Computed values

At the PBE0-D3(BJ)/SMD//B3LYP-D4 level, the aqueous cleavage of the Sn-O bond of Sn(OH)3-OIn(OH)2(H2O) (a cluster model of an oxide of In, Ga, Zn or Sn, such as IGZO or ITO) by H3PO4 (plus 3 explicit H2O, etchant conc. 1 M, route beginning with attachment of the incoming group to the metal) (remark: this method missed its lab check; includes the metal's uptake of water; the metal may hold too few waters; forms with a further bridge, which can be much lower, were left out) shows a Gibbs free energy of the product complex relative to the separated reactants at 25 °C of -92.4 kJ/mol.
At the r2SCAN-D4/SMD//B3LYP-D4 level, the aqueous cleavage of the Si-Si bond of Si(OSiH3)2(SiH3)-SiH3 (a cluster model of silicon under its native oxide) by HF2⁻ (3 further explicit waters, etchant at 1 mol/L, associative path) (remark: this method missed its lab check) shows a Gibbs free energy of the product complex relative to the separated reactants at 25 °C of -112.7 kJ/mol.
According to ωB97M-V/C-PCM//B3LYP-D4, NH4⁺-assisted Si–O cleavage by aqueous HF2⁻ in the Si(OSiH3)F2-OSiH3 model of SiO2 (1 M pre-complexed etchant, +3 explicit H2O, associative route) (remark: this method missed its lab check) has a Gibbs free energy of the product complex relative to the separated reactants at 25 °C of 1.1 kJ/mol.
At the ωB97M-V/C-PCM//B3LYP-D4 level, the aqueous cleavage of the Si-N bond of Si(NH2)3-NH2 (a cluster model of silicon nitride) by HF with H3O⁺ (3 further explicit waters, etchant at 1 mol/L, its parts already together, associative path) (remark: this method missed its lab check) shows a Gibbs free energy of the product complex relative to the separated reactants at 25 °C of -223.5 kJ/mol.
According to ωB97M-V/SMD//B3LYP-D4, the Si–N bond-breaking reaction between H2PO4⁻ and a cluster mimicking silicon nitride (Si(NH2)3-NHSiH3) under aqueous conditions (explicit solvation by 3 further H2O, 1 mol dm⁻³ etchant, by an associative mechanism) (remark: this method missed its lab check) has a Gibbs free energy of the product complex relative to the separated reactants at 25 °C of -22.3 kJ/mol.
At the ωB97M-V/C-PCM//B3LYP-D4 level, the Ge wet-etch step modeled by Ge-Ge cleavage of the GeH2(OH)-GeH3 cluster with F⁻(aq) (explicit solvation by 3 further H2O, 1 mol dm⁻³ etchant, by an associative mechanism) (remark: this method missed its lab check) shows a Gibbs free energy of the product complex relative to the separated reactants at 25 °C of 26.5 kJ/mol.
At the PBE0-D3(BJ)/SMD//B3LYP-D4 level, Ge–O bond cleavage in Ge(OH)3-OGe(OH)3 (a cluster model of GeO2) by aqueous NH2OH attacking through its O atom (explicit solvation by 3 further H2O, 1 mol dm⁻³ etchant, by an associative mechanism) (remark: this method missed its lab check) shows a Gibbs free energy of the product complex relative to the separated reactants at 25 °C of 18.3 kJ/mol.
According to ωB97M-V/C-PCM//B3LYP-D4, aqueous-phase rupture of the Si–O linkage in Si(OSiH3)3-OH, a cluster mimicking SiO2, by a pair of HF molecules (1 M pre-complexed etchant, +3 explicit H2O, associative route) (remark: this method missed its lab check) has a Gibbs free energy of the product complex relative to the separated reactants at 25 °C of 16.0 kJ/mol.
At the ωB97M-V/SMD//B3LYP-D4 level, the cleavage of the Nb–O bond by H3PO4 in water for the NbO(OH)2-ONbO(OH)2 cluster model of Nb2O5 (plus 3 explicit H2O, etchant conc. 1 M, route beginning with attachment of the incoming group to the metal) (remark: this method missed its lab check; includes the metal's uptake of water; the metal may hold too few waters; forms with a further bridge, which can be much lower, were left out) shows a Gibbs free energy of the product complex relative to the separated reactants at 25 °C of -5.2 kJ/mol.
At the LC-ωPBE-D3(BJ)/SMD//B3LYP-D4 level, the Si–N bond-breaking reaction between H2PO4⁻ and a cluster mimicking silicon nitride (Si(NH2)3-N(SiH3)2) under aqueous conditions (explicit solvation by 3 further H2O, 1 mol dm⁻³ etchant, by an associative mechanism) (remark: this method missed its lab check) shows a Gibbs free energy of the product complex relative to the separated reactants at 25 °C of -71.5 kJ/mol.
At the r2SCAN-D4/SMD//B3LYP-D4 level, aqueous-phase Si–N bond cleavage by H2O, aided by F⁻, in the SiN_x model cluster Si(NHSiH3)2(OH)-NHSiH3 (explicit solvation by 3 further H2O, 1 mol dm⁻³ etchant, by an associative mechanism) (remark: this method missed its lab check) shows a Gibbs free energy of the product complex relative to the separated reactants at 25 °C of -26.4 kJ/mol.
At the ωB97M-V/SMD//B3LYP-D4 level, the aqueous oxidation of the Al-Sb bond of Al(OH)2(H2O)-SbH2 (a cluster model of AlSb) by H2O2 (3 further explicit waters, etchant at 1 mol/L, multistep oxidation) (remark: this method missed its lab check; includes the metal's uptake of water; the metal may hold too few waters) shows a Gibbs free energy of the product complex relative to the separated reactants at 25 °C of -434.2 kJ/mol.